Simulation summary

K2NiF6 (Fm-3m), temperature: 300 / self-consistent phonons (a learned potential corrected by PBEsol, on DFT's structure as the potential relaxed it when warm) / minimum static SCPH frequency in the superlattice at 300 K with a PBEsol-corrected potential 35 cm^-1 / static frequency of the softest cell-doubling phonon at 300 K (SCPH, PBEsol-corrected potential) 44 cm^-1 / static frequency of the lowest zone-center optical phonon at 300 K (SCPH, PBEsol-corrected potential) 62 cm^-1 / SCPH anharmonicity score at 300 K for the structure relaxed by a PBEsol-corrected machine-learned interatomic potential 0.25 / volume per atom at 300 K (SCPH, PBEsol-corrected ML potential) 15.51 Å³ per atom / lattice vibrational contribution to the free energy at 300 K within SCPH on a PBEsol-corrected potential 4.3 meV per atom
potassium fluoride (KF3) (Pnnm), temperature: 300 / self-consistent phonons (a learned potential corrected by PBEsol, on DFT's structure as the potential relaxed it when warm) / minimum static SCPH frequency in the superlattice at 300 K with a PBEsol-corrected potential 20 cm^-1 / static frequency of the softest cell-doubling phonon at 300 K (SCPH, PBEsol-corrected potential) 23 cm^-1 / static frequency of the lowest zone-center optical phonon at 300 K (SCPH, PBEsol-corrected potential) 50 cm^-1 / static frequency ω of the lowest-lying q = 0 optical phonon (if a polar mode) at T = 300 K by SCPH on a PBEsol-corrected potential 50 cm^-1 / SCPH anharmonicity score at 300 K for the structure relaxed by a PBEsol-corrected machine-learned interatomic potential 0.48 / lattice vibrational contribution to the free energy at 300 K within SCPH on a PBEsol-corrected potential -21.4 meV per atom
O2SSeTh2 (P4mm), temperature: 300 / self-consistent phonons (a learned potential corrected by PBEsol, on DFT's structure as the potential relaxed it when warm) / minimum static SCPH frequency in the superlattice at 300 K with a PBEsol-corrected potential 44 cm^-1 / static frequency of the softest cell-doubling phonon at 300 K (SCPH, PBEsol-corrected potential) 44 cm^-1 / static frequency of the lowest zone-center optical phonon at 300 K (SCPH, PBEsol-corrected potential) 89 cm^-1 / static frequency ω of the lowest-lying q = 0 optical phonon (if a polar mode) at T = 300 K by SCPH on a PBEsol-corrected potential 89 cm^-1 / anharmonicity measure σ at 300 K (SCPH, PBEsol-corrected potential) 0.20 / volume per atom at 300 K (SCPH, PBEsol-corrected ML potential) 18.14 Å³ per atom